| Compound | Space group | Method | Result |
|---|---|---|---|
| InSe | Pnnm | GGA-PBEsol | a-axis length 4.464 Å; unit cell dimension b 11.07 Å; unit-cell edge length c 4.126 Å |
| Ti4TaNb2Al9 | Pmmm | DFT-LDA | a-axis length 5.553 Å; unit cell dimension b 5.556 Å; unit-cell edge length c 8.076 Å; ρ_calc 5.338 g/cm3; average distance from each atom to its closest neighbor 2.774 Å; mean Nb–neighbor distance (12 nearest neighbors) 2.803 Å |